ZnCd3Mg2O6 (P2/m), uniaxial strain ε = -1% along [010]
functional: PBE0@PBE
computed electronic band gap: 2.24 eV

C7H4BrNS (P2_1), at a pressure of 1.5 GPa
functional: r²SCAN+D3(BJ)
atomic volume: 11.3 Å³/atom

epsilon-NbN
functional: LDA
DOS within ~0.2 eV of E_F: 0.644 states/eV per atom

CdCaBaSb2 (Cmc2_1), uniaxial strain ε = +3% along [100]
functional: PET-OMAD-S (machine-learned potential)
atomic volume: 32.2 Å³/atom

Ir13Cr3 (Amm2)
functional: PBEsol
remark: doubtful
atomic volume: 13.6 Å³/atom

Pd5CrAs (P4/mmm)
functional: PBEsol
remark: not the ground state; doubtful
MAE per atom (> 0 for easy axis): 0.005 meV per atom

WCrO3 (R-3c)
functional: v2-sregTM
net magnetic moment μ: 0.86 μB/atom

In2Cu2S3Te (C2), at a pressure of 3 GPa
functional: HSE06
atomic volume: 22.6 Å³/atom